Computed values

Formula; Symmetry; Case; Theory; Remark; ΔE_sub [eV]
ZnCd2MgTe4; Pmm2, #25; Be-for-Mg substitution, 1 out of 4; BEEF-vdW; doubtful: it includes the strain energy of another functional's geometry; 1.38
CsCl-type RuTi; -; Rh-for-Ti substitution, 1 out of 16; hybrid DFT (HSE06); -; 3.22
indium orthoniobate; C2/m, #12; Pb-for-In substitution, 1 out of 6; MACE-MPA-0 (machine-learned potential); -; 1.97
MoTi2Si2; P4/mbm, #127; Cr-for-Mo substitution, 1 out of 6; DFT (r2SCAN); -; 0.92
Cd3Mg2STe4; Cm, #8; Sb-for-Mg substitution, 1 out of 6; hybrid DFT (HSE06); doubtful: it includes the strain energy of another functional's geometry; 3.58
BiPd6Ca; P4/mmm, #123; Ti-for-Ca substitution, 1 out of 4; DFT (r2SCAN); doubtful; -0.44
GaHg2CuSe4; I-42m, #121; Sb-for-Hg substitution, 1 out of 8; DFT (r2SCAN); -; 1.76
thortveitite-type scandium pyrosilicate; -; Gd-for-Sc substitution, 1 out of 8; DFT (r2SCAN); doubtful: it includes the strain energy of another functional's geometry; 0.01